Calculated properties

At the PBEsol level, the band of the O-H stretch of weakly hydrogen-bonded OH bonded to Hf and Si (one mode per cell) at the reacting site after the step Ge-O-H* + Hf(NMe2)4 → Ge-O-Hf(NMe2)3* + HNMe2 (earlier: GeCl4 binds at O-H and loses Cl as HCl, then H2O replaces the grafted group's Cl with OH, releasing HCl (three times)) on α-cristobalite SiO2(101) surface with 4.9 single silanol groups per nm² (cell area 1.6 nm²) (remark: not checked against measurements; the product may have lower forms) shows an infrared intensity (per cell, field normal to the surface) of 0.1 km/mol.